Calculated properties

crystal	space group	functional	result
Ba<sub>2</sub>ZnO<sub>2</sub>F<sub>2</sub>	Cmce	DFT (r2SCAN)	magnetic moment 0.0 μB per atom
LiSr<sub>4</sub>B<sub>3</sub>N<sub>6</sub>	Im-3m	DFT (PBEsol)	magnetic moment 0.0 μB per atom
Zr<sub>4</sub>ON<sub>3</sub>(100) surface	Pm-3m	DFT (PBEsol)	surface energy 1.5 J/m²
KBa<sub>6</sub>MgBi<sub>3</sub>Te<sub>3</sub>	R3	r2SCAN+rVV10	calculated least direct gap 1.36 eV